| compound | space group | system | functional | product of bulk resistivity and electron mean free path for current along a, with constant mean free path [×10⁻¹⁶ Ω m²] | ρ₀λ product along c (constant mean free path approximation) [×10⁻¹⁶ Ω m²] | product of bulk resistivity and electron mean free path ρ_0λ (constant λ, conductivity averaged over directions) [×10⁻¹⁶ Ω m²] |
|---|---|---|---|---|---|---|
| Zr5Sb3P | #193 | r2SCAN lattice parameters and atomic positions | r²SCAN | 23.7 | 14.2 | 19.4 |
| Sn4Au3Li | #186 | r2SCAN lattice parameters and atomic positions | HSE | 16.2 | 36.7 | 19.9 |